Calculated properties

Crystal	Space group	System	Method	Remark	Result	expt.
hexagonal SrGa₂	P6/mmm, hexagonal	+4.5% axial strain in the [11̄00] direction	r2SCAN	-	mean transverse normal strain -0.751 %	-
orthorhombic Ag₂In₂GaSn₃	C222, orthorhombic	(100) in-plane biaxial strain of +2%, no out-of-plane cell relaxation	PBEsol+D3(BJ)	doubtful	electronic DOS in a window of about ±0.2 eV centered on the Fermi energy 0.353 states/eV per atom	-
tetragonal Ta₅Mo₃	P4/mmm, tetragonal	-	EAM (force field)	-	mean atomic volume 17.0 A^3/atom	-
tetragonal K₂MoBr₅I	I4mm, tetragonal	-	LDA	-	magnetic moment per atom 0.22 μB/atom	-
CoAu7	I4/mmm	-	PET-OMat-S (machine-learned potential)	not the ground state	enthalpy of formation 0.09 eV atom⁻¹	-
tetragonal ZnS	P4₂/mnm, tetragonal	-	PET-OMat-S (machine-learned potential)	-	G_VRH 28.19 GPa; Young's modulus (Voigt–Reuss–Hill average) 73.77 GPa; c11 102.1 GPa; c12 36.44 GPa; c13 43.85 GPa; c33 131.0 GPa	ZnS (phase not stated): Young's modulus 75 GPa (single crystal); ZnS (sphalerite, F-43m): shear modulus 32.3 GPa (isotropic polycrystalline average)
tetragonal GdTe₂	P4/nmm, tetragonal	-	PBEsol	doubtful	electronic DOS in a window of about ±0.2 eV centered on the Fermi energy 0.672 states/eV per atom	-
tetragonal IrCoAl₂	P4/mmm, tetragonal	-	PBEsol	-	electronic DOS in a window of about ±0.2 eV centered on the Fermi energy 0.336 states/eV per atom; Fermi-surface average of vF 3.701 10⁵ m/s; spin polarization around the Fermi energy 10.66 %; largest atomic spin magnetic moment 0.201 Bohr magnetons	-
tetragonal NaScSn₂O₆	P4/mmm, tetragonal	-	HSEsol	-	calculated Eg^dir 3.989 eV	-
monoclinic Sc₃PSe₂	C2/c, monoclinic	-	r2SCAN	-	average of the 6 shortest interatomic distances from the Se site 2.764 Å	-
CoCu5	P2/m	on the lattice of AlCu5	r2SCAN	-	magnetic moment per atom 0.31 μB/atom	-
monoclinic KAuCl₄	P2₁/c, monoclinic	+0.8% axial strain in the [010] direction	r2SCAN	-	longest K bond length in the first coordination shell 3.564 Å	-